{"formula": "Ca-doped SrTiO3 perovskite (3 Ca replacing Sr per 8 f.u.)", "case": "one quasi-random cell, stress-free, space group Pm", "xc": "r2SCAN+rVV10", "remark": "not checked against measurements", "largest displacement of O from its ideal site [Å]": 0.37}
{"formula": "(Y, Mo) co-doped rutile TiO2 with 2 Y and 1 Mo on Ti sites in 8 formula units", "case": "stress-free orthorhombic cell (Imm2), most stable ordering examined", "xc": "r2SCAN+rVV10", "remark": "not checked against measurements", "largest displacement of O from its ideal site [Å]": 0.30}
{"formula": "perovskite CaTiO3 with 4 Zr for Ti in 8 formula units", "case": "one quasi-random cell, stress-free, space group P1", "xc": "r2SCAN+rVV10", "remark": "not checked against measurements", "largest displacement of O from its ideal site [Å]": 0.69}
{"formula": "perovskite-phase SrTiO3 with 1 yttrium substituted for titanium and 1 hydrogen interstitial for every 4 formula units", "case": "minimum-energy configuration among those examined, symmetry P1, at zero applied stress", "xc": "r2SCAN+rVV10", "remark": "not checked against measurements", "largest displacement of O from its ideal site [Å]": 0.73, "mean bond length of H [Å]": 1.005, "shortest bond of H [Å]": 1.005, "effective coordination number of H": 1}
{"formula": "rutile TiO2 with 1 Sc for Ti and 1 Ta for Ti in 8 formula units", "case": "lowest arrangement found, stress-free, space group Cm", "xc": "r2SCAN+rVV10", "remark": "not checked against measurements; functionals give different space groups", "largest displacement of O from its ideal site [Å]": 0.12}
{"formula": "Ca-doped BaZrO3 perovskite (4 Ca replacing Ba per 8 f.u.)", "case": "one quasi-random cell, stress-free, space group Pm", "xc": "r2SCAN+rVV10", "remark": "not checked against measurements", "largest displacement of O from its ideal site [Å]": 0.57}
{"formula": "perovskite SrTiO3 with 2 Sc for Ti and 1 O vacancy in 8 formula units", "case": "lowest arrangement found, stress-free, space group P1", "xc": "r2SCAN+rVV10", "remark": "not checked against measurements", "largest displacement of O from its ideal site [Å]": 0.56}
{"formula": "anatase cell of 16 TiO2 units with 1 Al and 1 P occupying Ti positions", "case": "minimum-energy configuration among those examined, symmetry P1, at zero applied stress", "xc": "r2SCAN+rVV10", "remark": "not checked against measurements", "largest displacement of O from its ideal site [Å]": 0.63}
{"formula": "a (001) superlattice of perovskite SrTiO3 and SrSnO3", "case": "1 and 1 cation planes in turn, stress-free, space group P1", "xc": "r2SCAN+rVV10", "remark": "not checked against measurements; its symmetry isn't settled", "largest displacement of O from its ideal site [Å]": 0.48}
{"formula": "Sn-doped SrTiO3 perovskite (4 Sn replacing Ti per 8 f.u.)", "case": "one quasi-random cell, stress-free, space group Cc", "xc": "r2SCAN+rVV10", "remark": "not checked against measurements", "largest displacement of O from its ideal site [Å]": 0.48}
{"formula": "anatase cell of 8 TiO2 units with 1 Ga and 1 P occupying Ti positions", "case": "minimum-energy configuration among those examined, symmetry P1, at zero applied stress", "xc": "r2SCAN+rVV10", "remark": "not checked against measurements", "largest displacement of O from its ideal site [Å]": 0.69}
{"formula": "Ba-doped SrTiO3 perovskite (1 Ba replacing Sr per 4 f.u.)", "case": "(111) film clamped to the lattice of SrRuO3, space group Pm", "xc": "r2SCAN+rVV10", "remark": "not checked against measurements; for one orientation of the dopants", "largest displacement of O from its ideal site [Å]": 0.04}